| crystal | symmetry | case | functional | result |
|---|---|---|---|---|
| In3B3N5As | #156 | - | DFT (LDA) | average DOS within approximately ±0.4 eV of the Fermi level 0.174 states/eV per atom |
| Cd3N | #182 | - | r²SCAN+rVV10 | average DOS within approximately ±0.2 eV of the Fermi level 0.321 states/eV per atom |
| TaVMoO8 | Cm | -1.5% biaxial strain in the (100) plane | DFT (PBEsol) | theoretical minimum direct band gap 1.615 eV |
| Ge5C3 | #215 | - | PET-OMat-S (machine-learned potential) | empirical Vickers hardness estimate 13.51 GPa; longitudinal sound speed in the polycrystalline material 6.588 km s⁻¹; transverse sound velocity vt of the polycrystalline aggregate 3.986 km s⁻¹; Debye temperature ΘD from the average sound velocity 535.3 K |
| AlBNSb | #156 | - | rev-vdW-DF2 | mean atomic volume 16 Å³/atom |
| In4Ga2P3As3 | #8 | - | PBE+D3(BJ) | theoretical minimum direct band gap 0.270 eV |
| ScHfIr4 | #216 | - | PET-OMat-S (machine-learned potential) | enthalpy of formation -0.7 eV atom⁻¹ |
| Ba2BiSbS6 | #225 | - | PET-OMat-S (machine-learned potential) | enthalpy of formation -0.9 eV atom⁻¹ |
| Au2PbS3 | #9 | ε = +1% along [010], all other strain components zero | DFT (PBE) | effective mass of electrons 0.34 m0 |
| TlGaS2 | #140 | - | DFT (LDA) | G_Hill 19.33 GPa; E_VRH 50.42 GPa; c11 65.63 GPa; c12 24.08 GPa; c13 23.77 GPa |
| KLaZrNbO6 | #216 | pressurized to 5 GPa | SevenNet-0 (machine-learned potential) | mean atomic volume 14 Å³/atom |
| Ga3AlB2N6 | #8 | pressurized to 2.5 GPa | DFT (r2SCAN) | maximum first-shell bond length around aluminum 1.884 Å; ΔV/V -1.067 % |